Computed values

At the r2SCAN meta-GGA level, Zn_Al in Zr3AlC2 MAX phase (1 of 6 replaced) shows a lattice parameter along the a axis of 3.337 Å, a c of 19.89 Å, a doped-site bond distance d_avg, averaged over the 12 nearest neighbours of 3.189 Å and a lattice volume change on a per-atom basis of -0.156 %.
According to r2SCAN meta-GGA, Li_Zn in hexagonal Nb2ZnAl3 [#194] (1 of 6 replaced) has a lattice parameter along the a axis of 5.136 Å, a c of 8.103 Å, a doped-site bond distance d_avg, averaged over the 6 nearest neighbours of 2.484 Å and a lattice volume change on a per-atom basis of -0.009 %.
At the r2SCAN meta-GGA level, Cl_Se (site 3 of 3) in monoclinic ordered SrS0.25Se0.75 [#13] (1 of 12 replaced) shows a lattice parameter along the a axis of 7.586 Å, a lattice constant b of 8.770 Å, a c of 7.590 Å, a doped-site bond distance d_avg, averaged over the 6 nearest neighbours of 3.167 Å and a lattice volume change on a per-atom basis of -0.962 %.
At the HSE06 hybrid DFT level, tetragonal potassium tetrafluoropalladate(II) (K2PdF4) [#123] shows a lattice parameter along the a axis of 6.166 Å and a c of 3.516 Å.
At the r2SCAN meta-GGA level, rhombohedral LiInPb2O6 [#146] shows a lattice parameter along the a axis of 5.512 Å and a c of 14.61 Å.
At the r2SCAN meta-GGA level, tetragonal Ag2CuPS4 [#82] shows a lattice parameter along the a axis of 5.639 Å and a c of 9.995 Å.
At the r2SCAN meta-GGA level, Al_Pt in monoclinic Ti3Rh2Pt2 [#12] (1 of 8 replaced) shows a lattice parameter along the a axis of 8.426 Å, a lattice constant b of 3.935 Å, a c of 6.558 Å, a doped-site bond distance d_avg, averaged over the 12 nearest neighbours of 2.786 Å and a lattice volume change on a per-atom basis of 0.187 %.
At the r2SCAN meta-GGA level, Sr2Zn4Ga3Ge [C222] shows a lattice parameter along the a axis of 6.115 Å, a lattice constant b of 6.122 Å and a c of 10.80 Å.
According to r2SCAN meta-GGA, tetragonal ordered In0.25Al0.75As [#115] has a lattice parameter along the a axis of 4.087 Å and a c of 23.16 Å.
At the r2SCAN meta-GGA level, Y_Ca in perovskite rubidium calcium hydride (1 of 8 replaced) shows a lattice parameter along the a axis of 4.508 Å, a doped-site bond distance d_avg, averaged over the 6 nearest neighbours of 2.198 Å and a lattice volume change on a per-atom basis of -0.467 %.
According to r2SCAN meta-GGA, Ta substituting for Hf in TlCuHfS3 [Cmcm] (1 in 6) has a lattice parameter along the a axis of 3.671 Å, a lattice constant b of 14.31 Å, a c of 9.720 Å, a doped-site bond distance d_avg, averaged over the 6 nearest neighbours of 2.519 Å and a lattice volume change on a per-atom basis of -0.877 %.
At the r2SCAN meta-GGA level, In_Cd (site 2 of 3) in monoclinic ordered Cd0.5Zn0.5Te [#5] (1 of 9 replaced) shows a lattice parameter along the a axis of 6.330 Å, a lattice constant b of 19.18 Å, a c of 6.352 Å, a doped-site bond distance d_avg, averaged over the 4 nearest neighbours of 2.920 Å and a lattice volume change on a per-atom basis of 1.119 %.
According to r2SCAN meta-GGA, Zn_Ga in hexagonal Ba4SrGaAl5 [#187] (1 of 4 replaced) has a lattice parameter along the a axis of 6.026 Å, a c of 11.00 Å, a doped-site bond distance d_avg, averaged over the 5 nearest neighbours of 3.562 Å and a lattice volume change on a per-atom basis of 0.152 %.
According to DFT (PBEsol), Cu substituting for Co in Sr2CoGe2O7 [P-421m] (1 in 4) has a lattice parameter along the a axis of 8.141 Å, a c of 5.307 Å, a doped-site bond distance d_avg, averaged over the 4 nearest neighbours of 2.010 Å and a lattice volume change on a per-atom basis of 0.251 %.
At the r2SCAN meta-GGA level, Mn substituting for Ru in Mg2RuH4 [Cmcm] (1 in 8) shows a lattice parameter along the a axis of 6.974 Å, a lattice constant b of 8.325 Å, a c of 4.776 Å, a doped-site bond distance d_avg, averaged over the 4 nearest neighbours of 1.622 Å and a lattice volume change on a per-atom basis of -0.694 %.
At the r2SCAN meta-GGA level, Bi_Cu in cuprite (copper(I) oxide) (1 of 16 replaced) shows a lattice parameter along the a axis of 4.341 Å, a doped-site bond distance d_avg, averaged over the 2 nearest neighbours of 2.344 Å and a lattice volume change on a per-atom basis of 6.186 %.